Calculated properties

r2SCAN+rVV10 run on bare zinc-blende ZnS(110), surface Zn atom (bonded to 3 S, and to Cl of the adsorbate; 0.3 Å below the adsorbate-free surface's top heavy atom) beside intact adsorbed SiMe3Cl, coverage 0.82 per nm² finished: shortest Zn–S bond length = 2.27 angstrom, largest bond length d(Zn–S) = 2.31 angstrom, substrate–adsorbate bond distance d(Zn–Cl) = 2.55 angstrom